* rhombohedral Zr₃NbSe₈ (space group R3̄m), freestanding sheet, 2 layers: r2SCAN+D3(BJ) density of states N(E) averaged over approximately EF ± 0.2 eV 0.383 states/eV per atom
* MgFe2 (space group P63/mmc): PET-OMat-S (machine-learned potential) frequency of the lowest Γ-point optical mode (negative values denote imaginary frequencies) 111.1 cm-1
* beta-Cu₂V₂O₇: AM05 (remark: not the ground state; doubtful: the run may have ended in a false, metastable or unconverged electronic or spin state) net magnetic moment μ 0.00 μ_B/atom
* monoclinic Ba₂Ag₂S₂Se(001) surface (space group C2/m), 11.9 Å film: hybrid DFT (HSE06) calculated band gap 2.20 eV
* orthorhombic TiTaMo₂ (space group Cmcm): TM (remark: doubtful: it includes the strain energy of another functional's geometry) formation energy per atom -0.10 eV atom⁻¹
* orthorhombic YScTi₂V₂Ir₄ (space group C222): HSE12s calculated band gap 0.00 eV
* cubic La₂NiGa₆(311) surface (space group Fm3̄m), 10.6 Å film: hybrid DFT (HSE06) calculated band gap 0.00 eV
* trigonal CdI₂ (space group P3̄m1), In_{Cd} center (site 3 of 3), 1 in 12: rev-vdW-DF2 energy of substitution 0.63 eV
* orthorhombic BaCaCdAsBi (space group Cmc2₁): GLLB-SC me* 0.09 m_0
* Pd7In, (100) film, about 8 Å thick, with Mg for the outermost In: DFT (PBEsol) density of states N(E) averaged over approximately EF ± 0.2 eV 1.408 states/eV per atom
* tetragonal VPt₄(100) surface (space group I4/m), 9.2 Å film: r2SCAN+SOC (remark: doubtful: it includes the strain energy of another functional's geometry) surface energy γ 2.49 J m⁻²
* Fr4ZnP2 (space group R-3m), Si substituting for P, 1 in 8: optB86b-vdW M_tot per cell 1 μ_B, highest spin moment of any atom 0.167 μ_B